| formula | system | functional | result |
|---|---|---|---|
| N<sub>2</sub>H<sub>4</sub> on Rh(211) with 9.4 preadsorbed NH per nm² | 1.07 nm² cell | rev-vdW-DF2 | shortest adsorbate-to-substrate N–Rh bond distance 2.17 angstrom; d_N–H of the adsorbed species 1.03 angstrom; N–N bond length in the adsorbate 1.45 angstrom |
| N<sub>2</sub>/RhAl(110) with mixed Al/Rh termination | - | rev-vdW-DF2 | shortest adsorbate-to-substrate N–Rh bond distance 1.99 angstrom; N–N bond length in the adsorbate 1.12 angstrom |